Q: What does DFT-PBE give for zinc-blende GaBi (F-43m) (remark: without LO-TO splitting)?
A: The top optical phonon is 169 cm⁻¹.